alpha-Al<sub>2</sub>O<sub>3</sub>, calcium replacing aluminum paired with nitrogen replacing oxygen, charge +1, spin 1/2, about C1 symmetry, nucleus: Ca with 5 O at 2.09 to 2.50 Å and 1 N at 2.40 Å, part of the defect, 2.4 Å from the atom with the most spin | r2SCAN on HSE06 geometries (remark: this charge is never the stable one) | ⁴³Ca quadrupolar coupling constant C<sub>Q</sub> -5.92 MHz | local spin population from Voronoi analysis -0.001 electrons